| Crystal | Space group | Case | Theory | Result |
|---|---|---|---|---|
| WTi2IrO8 | Cmm2, No. 35 | fluorine-on-oxygen substitution (site 2 of 4), dopant: F, 3.12% | HISS | D(E) averaged from about 0.4 eV below to about 0.4 eV above E_F 0.128 states/eV per atom |
| LaCu2GeSi | I4mm | - | PBEsol | D(E) averaged from about 0.4 eV below to about 0.4 eV above E_F 0.280 states/eV per atom |
| SnNi3S2Se2 | C2 | neutral S-on-Sn antisite, 32-atom cell | PBEsol | D(E) averaged from about 0.4 eV below to about 0.4 eV above E_F 0.731 states/eV per atom |
| Mn7Fe | Fm-3m, No. 225 | - | PBEsol | D(E) averaged from about 0.4 eV below to about 0.4 eV above E_F 1.395 states/eV per atom; DOS spin polarization near E_F -5.69 %; maximum atom-resolved spin moment 1.251 μB |